DFT results

Compound; System; Method; Remark; Result
W (110), bare; "MoCl5 adsorbed on a full inhibitor layer of CF3C2H4SH (bound by CF3C2H4SH → C3H4SF3* + ½ H2; 6.1 per nm²), less one molecule per cell,, 1.48 nm² cell"; optB88-vdW//r2SCAN+rVV10; "not checked against measurements; it binds more strongly between the inhibitors; the reference layer relaxed to a lower form"; molecular ΔE_ads (negative for binding) -0.65 eV
bare TiN(100); "reaction [C8H18O3P]* + Ru(tmm)(CO)3 → [C8H18O3P]Ru(tmm)(CO)2* + CO (Ru(tmm)(CO)3 = tricarbonyl(trimethylenemethane)ruthenium) at a full inhibitor layer of octylphosphonic acid (bound by OctPO3H2 → PC8H18O3* + ½ H2; 5.0 per nm²), 1.78 nm² cell"; r2SCAN+rVV10; "not checked against measurements; from a constrained structure, not a true saddle"; "apparent activation energy relative to the separated reactants 3.77 eV; barrier height measured from the adsorbed state 4.28 eV"
bare Cu(111); "reaction 2 PC6H6O3* → PC6H6O2* + PC6H5O3* + HO* at a full inhibitor layer of phenylphosphonic acid (bound by PhPO3H2 → PC6H6O3* + ½ H2; 4.7 per nm²), 1.48 nm² cell"; transition-state theory on rev-vdW-DF2//r2SCAN+rVV10; "r2SCAN+rVV10 missed its lab check on layers' densities and losses; with estimated vibrations"; "k_B T² d ln k_fwd/dT at 250 °C 2.52 eV; lg(k_forward/s⁻¹) at 250 °C -10.7; log10 of the gross forward rate per site in s⁻¹ at 250 °C, not corrected for the reverse reaction -10.7"
amorphous SiO2 with 4.1×10¹⁴ OH/cm²; "(ethylcyclopentadienyl)(pyrrolyl)ruthenium adsorbed on a full inhibitor layer of (dimethylamino)trimethylsilane (bound by SiMe3(NMe2) + H* → SiC3H9* + C2H7N; 2.8 per nm²), 1.45 nm² cell"; r2SCAN+rVV10; "one patch of a glass that a learned potential made; the slab has a lower form"; "shortest H(molecule)–H(inhibitor) distance 2.14 Å; vertical distance of the precursor's Ru above the undisturbed layer's highest heavy atom 1.4 Å; Bader net charge of the adsorbate 0.00 e"